{"formula": "orthorhombic lanthanum rhodium oxide", "sg": "No. 62", "case": "temperature: 300, mass of: La, mass: 209.0", "xc": "Boltzmann equation in PET-OMat, on a structure that the potential relaxed and DFT didn't, with La's mass set to 209", "proportion of lattice thermal conductivity due to intermode tunnelling at room temperature (Boltzmann transport, ML interatomic potential, modified mass for one element) [%]": 8, "proportion of heat-carrying phonon scattering due to 4-phonon interactions at room temperature (Peierls-Boltzmann equation, machine-learning force field, one element assigned a different mass) [%]": 9, "phonon mean free path at 50% cumulative lattice thermal conductivity at room temperature (BTE, machine-learning potential, one element's mass changed) [nm]": 18.7}
{"formula": "orthorhombic potassium metagallate", "sg": "No. 33", "case": "temperature: 300, mass of: K, mass: 85.5", "xc": "Boltzmann equation in PET-MAD, on a structure that the potential relaxed and DFT didn't, with K's mass set to 85.5", "proportion of lattice thermal conductivity due to intermode tunnelling at room temperature (Boltzmann transport, ML interatomic potential, modified mass for one element) [%]": 38, "proportion of heat-carrying phonon scattering due to 4-phonon interactions at room temperature (Peierls-Boltzmann equation, machine-learning force field, one element assigned a different mass) [%]": 15, "phonon mean free path at 50% cumulative lattice thermal conductivity at room temperature (BTE, machine-learning potential, one element's mass changed) [nm]": 2.0}